First-principles data

When LaLuC2 (R-3m) is calculated with DFT (PBEsol), the c33 is 166.8 GPa, the c44 is 15.51 GPa, the direction-averaged Drude plasma frequency is 4.548 eV, the free-carrier plasma energy in the ab plane is 4.477 eV, the ωp ∥ c is 4.685 eV and the direction-averaged ρλ is 8.580 10⁻¹⁶ Ω m².
When Na2CsSbSeS3 (Cm) is calculated with DFT (PBEsol), the static εr is 7.9.